When a surface Ir atom (bonded to H and 9 Ir, and to B of the adsorbate; 0.1 Å above the adsorbate-free surface's top heavy atom; one of 3 alike) beside intact adsorbed BH3 on pristine Ir(111) (surface concentration Γ = 0.98 nm⁻²) is calculated with RPBE ΔSCF on r2SCAN+rVV10 geometries (remark: its lab check passed, but had no case like this; at best metastable, as a reacted form is lower), the BE(Ir 4f7/2) relative to the Fermi edge with single-line experimental calibration is 60.66 eV and the ΔBE(Ir 4f7/2) vs. the substrate peak is -0.15 eV.